Ru in P6₃/mmc, No. 194, Al-F complex (substitutional Al and off-center substitutional F on two Ru sites), 96-atom host supercell
functional: RPBE on rescaled r²SCAN geometries
remark: not checked against measurements; may include binding to the vacancy beside F; the interaction reaches far, so further shells and periodic images may matter; only an order of magnitude, with no vibrational entropy
base-10 logarithm of the mass-action constant for pair formation at 100 °C (dilute solution, concentrations per host atom): 10.4
base-10 logarithm of the mass-action constant for pair formation at 400 °C (dilute solution, concentrations per host atom): 6.1